| Formula | Space group | Functional | Result |
|---|---|---|---|
| titanium rhenium molybdenum sulfide Ti2ReMoS8 | P3m1 | PBE | D(E) averaged from about 0.4 eV below to about 0.4 eV above EF 0.334 states/eV per atom; largest local magnetic moment (spin contribution) 0.472 μB |
| molybdenum niobium titanium oxide MoNbTi2O8 | C2/m | r2SCAN | D(E) averaged from about 0.4 eV below to about 0.4 eV above EF 0.207 states/eV per atom; spin polarization near EF 51.36 %; largest local magnetic moment (spin contribution) 2.146 μB |